DFT results

Task: estimate the TASK result for a V_O–H complex near the SiO2/polar GaN interface (1.4 Å inside the a-SiO2 layer, measured from interface 2 with the N-face (000-1) of GaN) (remark: one site in one model; a metastable level in HSE06; its depth differs with its charge; the same calculation in HSE06 missed its lab check).
Answer: ε(0/-1) − E_VBM, GaN 2.32 eV